[r²SCAN] monoclinic LaPt₂Ge₂ [P2₁/m]: resistivity–mean free path product along the worst axis = 53.3 ×10⁻¹⁶ Ω m²
[r²SCAN] orthorhombic MgAuZn₂ [Pmmn]: resistivity–mean free path product along the worst axis = 16.0 ×10⁻¹⁶ Ω m²
[r²SCAN] hexagonal HfCoC [P-62m]: resistivity–mean free path product along the worst axis = 45.3 ×10⁻¹⁶ Ω m²
[r²SCAN] monoclinic Cr₃PtP₄ [Pm]: resistivity–mean free path product along the worst axis = 48.2 ×10⁻¹⁶ Ω m², current spin polarization = 18 %
[r²SCAN] tetragonal LaZr₂Pd₉ [P4/mmm]: resistivity–mean free path product along the worst axis = 49.2 ×10⁻¹⁶ Ω m²
[r²SCAN] hexagonal Ti₄GeN₃ [P6₃/mmc]: resistivity–mean free path product along the worst axis = 14.0 ×10⁻¹⁶ Ω m²
[r²SCAN] tetragonal Sc₂RuCu [P4/mmm]: resistivity–mean free path product along the worst axis = 11.5 ×10⁻¹⁶ Ω m²
[r²SCAN] hexagonal YPdGa [P-62m]: resistivity–mean free path product along the worst axis = 18.3 ×10⁻¹⁶ Ω m²
[r²SCAN] orthorhombic La₆YMg₅ [Cmmm]: resistivity–mean free path product along the worst axis = 27.8 ×10⁻¹⁶ Ω m²
[r²SCAN] rhombohedral Pd₁₂CuAu₆ [R-3]: resistivity–mean free path product along the worst axis = 19.3 ×10⁻¹⁶ Ω m², current spin polarization = 28 %
[r²SCAN] Y2PdPt [P21/m]: resistivity–mean free path product along the worst axis = 22.9 ×10⁻¹⁶ Ω m²
[r²SCAN] orthorhombic Pd₅CuAu₆ [Cmmm]: resistivity–mean free path product along the worst axis = 15.1 ×10⁻¹⁶ Ω m²